We ran HSE06 on F on O's site next to F on O's site in α-quartz GeO2 in P3121 (charge -1, spin 1/2, about C1 symmetry, nucleus: Ge with 3 O at 1.81 to 1.82 Å and 1 Ge at 2.67 Å, 2.67 Å from the atom with the most spin) (remark: this charge is never the stable one) and found that its quadrupole coupling eQVzz/h of ⁷³Ge is 46.9 MHz, its field-gradient asymmetry η is 0.25, its net spin on the atom (in its Voronoi cell) is 0.288 electrons, its net s spin on the atom (in its PAW sphere) is 0.173 electrons and its net p spin on the atom (in its PAW sphere) is 0.069 electrons.